CoRu (Pmma) by r2SCAN -> formation energy 0.18 eV/atom